DFT results

| Formula | System | Theory | Remark | Energy relative to the wurtzite phase [meV per formula unit] |
|---|---|---|---|---|
| ZB AlN containing 25% magnesium and 25% zirconium (cation basis) | relaxed lattice parameters and positions (zero stress), one Al$_{24}$Mg$_{12}$Zr$_{12}$N$_{48}$ SQS, no configurational averaging | r²SCAN+rVV10 | not checked against measurements | 173.8 |
| ZB GaN containing 25% magnesium and 25% tin (cation basis) | relaxed lattice parameters and positions (zero stress), one Ga$_{24}$Mg$_{12}$Sn$_{12}$N$_{48}$ SQS, no configurational averaging | LDA | not checked against measurements | 16.0 |
| zinc blende AlN with Sr on 25% of the cation sites and Ge on 25% of the cation sites | stress-free, one quasi-random Al24Sr12Ge12N48 cell | r²SCAN+rVV10 | not checked against measurements | 127.0 |
| zinc blende AlN with Be on 16.7% of the cation sites and Si on 16.7% of the cation sites | stress-free, one quasi-random Al32Be8Si8N48 cell | r2SCAN | not checked against measurements | 10.6 |
| ZB GaN containing 2.08% lithium and 4.17% silicon (cation basis) | relaxed lattice parameters and positions (zero stress), one Ga$_{45}$Si$_2$LiN$_{48}$ SQS, no configurational averaging | r²SCAN+rVV10 | not checked against measurements | 22.1 |
| planar-constrained layered hexagonal phase of AlN with 4.17% of the cations replaced by Zn and 4.17% of the anions by O | relaxed lattice parameters and positions (zero stress), one Al$_{46}$Zn$_2$N$_{46}$O$_2$ SQS, no configurational averaging | r2SCAN | not checked against measurements | 230.7 |
| GaN in the flat-layer P6_3/mmc-type hexagonal structure (planarity imposed), with Li on 8.33% and Zr on 16.7% of cation sites | relaxed lattice parameters and positions (zero stress), one Ga$_{36}$Zr$_8$Li$_4$N$_{48}$ SQS, no configurational averaging | HSE06 on r²SCAN+rVV10 geometries | not checked against measurements | 262.8 |
| ZB GaN containing 4.17% magnesium and 4.17% germanium (cation basis) | relaxed lattice parameters and positions (zero stress), one Ga$_{44}$Mg$_2$Ge$_2$N$_{48}$ SQS, no configurational averaging | PBEsol | not checked against measurements | 19.7 |